Simulation summary

According to r2SCAN+rVV10, a substrate-free cubic CeO2 film (Fm-3m fluorite phase, (111) orientation, 5 cation layers) (ε∥ = -2% (biaxial), no surface passivation) (remark: not checked against measurements) has a mean d(M–O_3c) at the surface of 2.32 Å, an avg. Bader charge of surface O (CN = 3) of -1.19 e, a mean d(M–O_4c) at the surface of 2.33 Å and an avg. Bader charge of surface O (CN = 4) of -1.18 e.